Computed values

r²SCAN run on one Sn interstitial in organosilicate glass (SiCOH) with one CH3 per Si, charge state +2, EF at midgap, averaged over the lowest-energy site of each cell (remark: not checked against measurements; the glass is a bond-switching model) finished: dissolution energy relative to bulk Sn = 4.22 eV, incorporation energy relative to an isolated Sn atom = 1.09 eV
rev-vdW-DF2 run on Al(iPr-amd)(CH3)2 adsorbed on Al/Cu-terminated θ-CuAl2(101), iPr-amd: N,N'-diisopropylacetamidinate (remark: this method missed its lab check on binding energies) finished: Gibbs adsorption energy within the harmonic approximation at 200 °C and 10 Pa = 0.62 eV, Gibbs adsorption energy within the harmonic approximation at 300 °C and 10 Pa = 0.94 eV, Gibbs adsorption energy within the harmonic approximation at 400 °C and 10 Pa = 1.27 eV
LAK on r2SCAN geometries run on amorphous 3:1:1 indium-gallium-zinc oxide, O atom (bonded to 3 In and 1 Zn; 2.71 Å from the defect) at an O vacancy (charge 0; the missing O was bonded to 4 In; nearest metals In at 1.9 Å, In at 2.3 Å, In at 2.6 Å, In at 2.6 Å and In at 2.8 Å) (remark: such values missed their lab check; a learned potential made the glass; it may ionize in a larger cell) finished: nuclear quadrupole coupling constant C_Q of ¹⁷O = 2.61 MHz
HSE06 on r2SCAN+rVV10 geometries run on ZrO2:(V,N) in the polar Pca2₁ phase, 12.5% cation-site V and 6.25% anion-site N, σ = 0, Zr28V4O60N4 SQS (one configuration), lowest path found for P reversal of 32 f.u., no constraint on the path (remark: the polar phase is strongly distorted; a more distorted form of the stress-free polar phase is lower) finished: calculated bandgap energy (at the transition state) = 3.34 eV